gas-phase dissociative electron attachment e⁻ + AsMe2(OSiMe3) → AsMe(OSiMe3)⁻ + CH3 | PBE0-D3(BJ)//ωB97X-D3(BJ) (remark: not checked against measurements) | thermodynamic threshold energy at 0 K: 1.86 eV
Cl⁻ formation from gaseous AsCl2(NiPr2) by electron-induced ion-pair dissociation, leaving AsCl(NiPr2)⁺ | r2SCAN-D4//ωB97X-D3(BJ) (remark: not checked against measurements) | thermodynamic threshold energy at 0 K: 6.27 eV
gas-phase dissociative electron attachment e⁻ + NbF5(NHMe2) → NbF5⁻ + HNMe2 | ωB97M-V//ωB97X-D3(BJ) (remark: not checked against measurements) | thermodynamic threshold energy at 0 K: -0.56 eV
gas-phase dissociative ionization e⁻ + In(OH)(Me-amd)2 → In(Me-amd)2⁺ + OH + 2 e⁻, Me-amd: N,N'-dimethylacetamidinato | ωB97M-V//ωB97X-D3(BJ) (remark: not checked against measurements) | thermodynamic threshold energy at 0 K: 8.74 eV
gas-phase dissociative ionization e⁻ + Sc(NH2)(NEtMe)2 → Sc(NH2)(NEtMe) + NEtMe⁺ (rearranged) + 2 e⁻ | B2GP-PLYP-D3(BJ)//ωB97X-D3(BJ) (remark: not checked against measurements) | thermodynamic threshold energy at 0 K: 8.96 eV
dissociative electron attachment to gas-phase TaCl4(NiPr2) forming NiPr2⁻ and TaCl4 | PBE0-D3(BJ)//ωB97X-D3(BJ) (remark: not checked against measurements) | thermodynamic threshold energy at 0 K: 2.58 eV
gas-phase ion-pair formation e⁻ + AsCl2(hmds) → AsCl2⁻ + hmds⁺ (rearranged) + e⁻, hmds: bis(trimethylsilyl)amido | PBE0-D3(BJ)//ωB97X-D3(BJ) (remark: not checked against measurements; a ground state's spin is unsure) | thermodynamic threshold energy at 0 K: 7.08 eV
the gas-phase dissociative electron attachment e⁻ + SeMe(NiPr2) → SeMe + NiPr2⁻ | CCSD(T)//ωB97X-D3(BJ) (remark: not checked against measurements) | thermodynamic threshold energy at 0 K: 1.20 eV
gas-phase ion-pair formation e⁻ + CoCp(vtms) → Co(vtms)⁺ (rearranged) + Cp⁻ + e⁻, vtms: vinyltrimethylsilane | ωB97M-V//ωB97X-D3(BJ) (remark: not checked against measurements) | thermodynamic threshold energy at 0 K: 7.68 eV
gas-phase dissociative ionization e⁻ + Mo(NtBu)Br → MoBr⁺ + NtBu + 2 e⁻ | CCSD(T)//ωB97X-D3(BJ) (remark: not checked against measurements; some of this molecule's thresholds have a large triples correction) | thermodynamic threshold energy at 0 K: 13.04 eV
gas-phase dissociative ionization e⁻ + Ni(CO)2(NCMe) → Ni(CO)2 + MeCN⁺ + 2 e⁻, NCMe: acetonitrile | CCSD(T)//ωB97X-D3(BJ) (remark: not checked against measurements; some of this molecule's thresholds have a large triples correction) | thermodynamic threshold energy at 0 K: 13.25 eV
gas-phase dissociative ionization e⁻ + NbF4(NHtBu) → NbF4⁺ + NHtBu + 2 e⁻ | ωB97M-V//ωB97X-D3(BJ) (remark: not checked against measurements) | thermodynamic threshold energy at 0 K: 11.52 eV